Calculated properties

crystal  symmetry  functional  ΔE_f [eV atom⁻¹]
SnGeO4  P21/c  r2SCAN+rVV10  -1.90
monoclinic YMgIr2BeZn  Cm, #8  DFT (r2SCAN)  -0.57
monoclinic TiSi3  P2_1/c, #14  DFT (r2SCAN)  -0.30
orthorhombic In2SiS5  Cmc2_1, #36  r2SCAN+rVV10  -0.71